Computed values

compound	space group	theory	result
perovskite KZnF3	Pm-3m	r2SCAN	electron density of states mass 0.46 m_e; effective density of conduction states at 300 K 7.9e+18 per cm³; distance to the next conduction band 4.64 eV; hole mass 1.3 m_e; hole density of states mass 8.2 m_e; effective density of valence states at 300 K 5.9e+20 per cm³
FeZnRb₄Cs₂O₅	No. 8	r2SCAN+U	electron effective mass 0.46 m_e
Ba-Pd-Cu compound Ba₂PdCu	No. 160	r2SCAN+rVV10	bulk modulus 20 GPa
V₅Se₄S₄	No. 12	r2SCAN	electron density of states mass 6.7 m_e; effective density of conduction states at 300 K 4.3e+20 per cm³; distance to the next conduction band of its spin 0.00 eV; distance to the conduction bottom of the other spin 0.19 eV; hole mass 2.0 m_e; hole density of states mass 3.5 m_e
K₃CsAs₂O₅	No. 8	r2SCAN	electron density of states mass 1.5 m_e; effective density of conduction states at 300 K 4.5e+19 per cm³; distance to the next conduction band 0.29 eV; hole mass 3.4 m_e; hole density of states mass 3.8 m_e; effective density of valence states at 300 K 1.9e+20 per cm³
Y-In-Ga compound Y₄InGa₃	No. 25	r2SCAN	mean Bader charge (Y) 1.57 e; mean Bader charge (In) -1.55 e; mean Bader charge (Ga) -1.57 e
Rb-K-In-Pb compound Rb₂K₃InPb₈	No. 166	r2SCAN shifted to the HSE06 gap + SOC	calculated onset above band gap 0.07 eV; onset of direct absorption at 10 per μm 0.59 eV; direct absorption at 589 nm 53 per μm; efficiency of an ideal solar cell 0.5 μm thick by direct absorption 7.3 %
TlCdSbCl6	P312	r2SCAN+rVV10	distance to the next valence band 1.25 eV
Mn-Fe compound Mn₃Fe₅	No. 25	r2SCAN	largest spin moment within a sphere 3.37 μB
Mg-Ni-Zn compound Mg₂NiZn	No. 44	r2SCAN	mean interband ε2 from 800 to 2500 nm 25
Sc2Zr	R32	r2SCAN	interband ε2 (3 eV) 13; interband ε2 (5 eV) 5.0
Ca-In-Sn compound CaIn₆Sn	No. 123	r2SCAN	bulk modulus 41 GPa
C₆H₈BrN	No. 62	r2SCAN+rVV10 shifted to the HSE06 gap	refractive index at 589 nm (along a) 1.92; refractive index at 589 nm (along b) 1.64; refractive index at 589 nm (along c) 1.90
C6H7N5O4S	P-1	r2SCAN+rVV10	energy above hull 238 meV/atom; cohesive energy 4.73 eV/atom; density 1.81 g/cm³
Ag2FeCrO4	P-3m1	HSE06	calculated band gap 2.47 eV
ZnMo₄GeC₂	No. 187	r2SCAN	elastic constant (C11) 338 GPa; elastic constant (C12) 113 GPa; elastic constant (C13) 168 GPa; elastic constant (C33) 300 GPa; elastic constant (C44) 132 GPa